Computed values

r2SCAN+rVV10 predicts that the layered Ruddlesden-Popper perovskite Ba2HfO4 ((001)-oriented film under +2% biaxial strain, space group I4/mmm, axes of the ideal Ruddlesden-Popper cell with a ≤ b) (remark: not checked against measurements; functionals give different space groups) has a lattice constant a of 4.235 Å, a lattice constant b of 4.235 Å, a lattice constant c of 13.262 Å, a volume per formula unit of 118.94 Å³ and a mean bond angle at the anions that join octahedra of 180.0 degrees.
DFT-r2SCAN gives LuNiGa (space group No. 62) (short axis b, intermediate axis a, long axis c) a lattice constant a of 6.665 Å, a lattice constant b of 4.204 Å and a lattice constant c of 7.188 Å.
DFT (LDA) predicts that Sc-doped wurtzite AlN with Sc on 16.7% of cation sites, filling adjacent (0001) planes one after another (unstrained Al40Sc8N48 supercell) has a lattice constant a of 3.149 Å and a lattice constant c of 5.015 Å.
DFT-HSE06 predicts that ZrO2 (polar orthorhombic Pca2₁) doped with Fe on 6.25% of the cation sublattice and charge-balanced by vacancies on 1.56% of O sites (zero external stress, random alloy modelled by one Zr30Fe2O63 SQS) (remark: not checked against measurements) has a lattice constant a of 5.259 Å, a lattice constant b of 5.045 Å and a lattice constant c of 5.081 Å.
DFT-r2SCAN gives wurtzite Al0.67Sc0.33N doped with 8.33% B on the cation sites ((0001) film, 0% epitaxial strain, one Al28Sc16B4N48 SQS supercell) (remark: not checked against measurements) a lattice constant a of 3.247 Å and a lattice constant c of 4.941 Å.
DFT-HSE06 predicts that polar orthorhombic (Pca21) HfO2 with Bi on 6.25% of the cation sites and compensating vacancies on 1.56% of the O sites (stress-free, one quasi-random Hf30Bi2O63 cell) (remark: not checked against measurements) has a lattice constant a of 5.281 Å, a lattice constant b of 5.052 Å and a lattice constant c of 5.095 Å.
r2SCAN+rVV10 predicts that rock salt Zn0.67Mg0.33O with Y on 4.17% of the cation sites and compensating vacancies on 2.08% of the cation sites (stress-free, one quasi-random Zn29Mg16Y2O48 cell) (remark: not checked against measurements) has a lattice constant a of 4.265 Å.
DFT-PBEsol gives perovskite SrTiO3 with 1 La and 1 Na both substituting for Sr per 8 formula units (most favorable arrangement found, cell and ions relaxed, space group C2, referred to pseudo-cubic axes a ≤ b ≤ c) (remark: not checked against measurements) a lattice constant a of 3.875 Å, a lattice constant b of 3.875 Å, a lattice constant c of 3.896 Å, a volume per formula unit of 58.51 Å³, a mean bond angle at the anions that join octahedra of 168.5 degrees and a largest deviation of a cell angle from 90° of 0.1 degrees.
DFT-r2SCAN predicts that polar orthorhombic HfO2 (space group Pca2_1) with 3.12% of the cations replaced by Gd and 3.12% by Nb (zero external stress, random alloy modelled by one Hf30GdNbO64 SQS) (remark: not checked against measurements) has a lattice constant a of 5.256 Å, a lattice constant b of 5.039 Å and a lattice constant c of 5.068 Å.
DFT-PBEsol predicts that wurtzite AlN in which Be replaces 12.5% of the cations and 4.17% of the N sites are left vacant for charge compensation (zero external stress, random alloy modelled by one Al42Be6N46 SQS) (remark: not checked against measurements) has a lattice constant a of 3.099 Å and a lattice constant c of 4.946 Å.
DFT (LDA) gives Hf0.5Zr0.5O2 (polar orthorhombic Pca2₁) doped with Ba on 6.25% of the cation sublattice and charge-balanced by vacancies on 3.12% of O sites ((001) film, -2% epitaxial strain, one Hf15Zr15Ba2O62 SQS supercell) (remark: not checked against measurements) a lattice constant a of 5.136 Å, a lattice constant b of 4.892 Å and a lattice constant c of 5.142 Å.
DFT-r2SCAN predicts that polar orthorhombic (Pca21) HfO2 with Zr on 50% of the cation sites, with the dopants filling adjacent cation planes in turn, normal to the polar phase's a axis (stress-free, Hf16Zr16O64 cell) has a lattice constant a of 5.267 Å, a lattice constant b of 5.050 Å and a lattice constant c of 5.078 Å.
r2SCAN+rVV10 predicts that B-substituted GaN in the layered hexagonal phase, kept flat, with B at 8.33% cation-site occupancy (ε_xx = ε_yy = -3% referred to the wurtzite phase's (0001) plane, one SQS realization, Ga44B4N48) (remark: not checked against measurements) has a lattice constant a of 3.031 Å and a lattice constant c of 5.976 Å.
DFT-PBEsol gives wurtzite ZnO doped with 8.33% Be on the cation sites ((0001) film, 0% epitaxial strain, one Zn44Be4O48 SQS supercell) (remark: not checked against measurements) a lattice constant a of 3.182 Å and a lattice constant c of 5.140 Å.
r2SCAN+rVV10 predicts that Hf0.5Zr0.5O2 (polar orthorhombic Pca2₁) doped with Gd on 12.5% of the cation sublattice and charge-balanced by vacancies on 3.12% of O sites ((111) film, 0% epitaxial strain, one Hf14Zr14Gd4O62 SQS supercell) (remark: not checked against measurements) has a lattice constant a of 5.261 Å, a lattice constant b of 5.095 Å and a lattice constant c of 5.145 Å.
r2SCAN+rVV10 gives rocksalt-structured Al0.75Sc0.25N with substitutional Y at a cation fraction of 2.08% (zero external stress, random alloy modelled by one Al35Sc12YN48 SQS) (remark: not checked against measurements) a lattice constant a of 4.193 Å.
r2SCAN+rVV10 predicts that Hf0.5Zr0.5O2 (polar orthorhombic Pca2₁) doped with Al on 6.25% of the cation sublattice and charge-balanced by vacancies on 1.56% of O sites (zero external stress, random alloy modelled by one Hf15Zr15Al2O63 SQS) (remark: not checked against measurements) has a lattice constant a of 5.240 Å, a lattice constant b of 5.019 Å and a lattice constant c of 5.052 Å.
DFT-PBEsol predicts that wurtzite AlN with Gd on 8.33% of the cation sites (stress-free, one quasi-random Al44Gd4N48 cell) (remark: not checked against measurements) has a lattice constant a of 3.176 Å and a lattice constant c of 5.040 Å.
DFT (LDA) gives the polar o-phase of Hf0.5Zr0.5O2 (Pca2_1) with Si substituting 6.25% of the cations and 1.56% of the O sites left vacant without charge compensation (zero external stress, random alloy modelled by one Hf15Zr15Si2O63 SQS) (remark: not checked against measurements) a lattice constant a of 5.207 Å, a lattice constant b of 4.981 Å and a lattice constant c of 4.997 Å.
r2SCAN+rVV10 gives Gd-substituted GaN in the layered hexagonal phase, kept flat, with Gd at 8.33% cation-site occupancy (ε_xx = ε_yy = +1% referred to the wurtzite phase's (0001) plane, one SQS realization, Ga44Gd4N48) (remark: not checked against measurements) a lattice constant a of 3.267 Å and a lattice constant c of 5.014 Å.
As measured, YB2 (P6/mmm) has a = 3.3 Å (AlB2 type). RPBE predicts that AlB2-type YB2 has a lattice constant a of 3.316 Å and a lattice constant c of 3.884 Å.
DFT-PBEsol predicts that Ruddlesden-Popper Sr3Zr2O7 ((001) film at +2% biaxial strain, space group Cmc21, the ideal Ruddlesden-Popper cell's axes a ≤ b) (remark: not checked against measurements) has a lattice constant a of 4.185 Å, a lattice constant b of 4.185 Å, a lattice constant c of 20.411 Å, a volume per formula unit of 178.74 Å³ and a mean bond angle at the anions that join octahedra of 158.2 degrees.
DFT-HSE06 predicts that wurtzite GaN with Sc on 41.7% of the cation sites, with the dopants confined to every second basal plane (stress-free, Ga28Sc20N48 cell) has a lattice constant a of 3.331 Å and a lattice constant c of 5.244 Å.
DFT-r2SCAN gives Hf-doped wurtzite Al0.75Sc0.25N with Hf on 6.25% of cation sites and charge-compensating vacancies on 2.08% of cation sites ((0001) film, 0% epitaxial strain, one Al32Sc12Hf3N48 SQS supercell) (remark: not checked against measurements) a lattice constant a of 3.276 Å and a lattice constant c of 4.942 Å.